- BaYTe₂ (R3̄m, rhombohedral): r²SCAN+rVV10 density 5.75 g/cm³, energy above competing phases 24 meV/atom, cohesive energy 4.72 eV/atom, states at Fermi level 0.45 per eV per atom